{"compound": "CuAlMo2N4", "space_group": "R-3m, No. 166", "method": "r2SCAN", "shear modulus of elasticity [GPa]": 131, "Young modulus [GPa]": 341}
{"compound": "LiNbFe2P2", "space_group": "Pmma, No. 51", "method": "PBEsol", "shear modulus of elasticity [GPa]": 92, "Young modulus [GPa]": 234}
{"compound": "CoTi2Se4", "space_group": "C2/m", "method": "r2SCAN", "shear modulus of elasticity [GPa]": 48, "Young modulus [GPa]": 117}
{"compound": "zinc-blende VN", "space_group": "F-43m", "measured": "VN (Fm-3m): shear modulus = 159 GPa (isotropic average); VN (NaCl type, Fm-3m): Young's modulus = 357 GPa", "method": "r2SCAN", "shear modulus of elasticity [GPa]": 47, "Young modulus [GPa]": 131}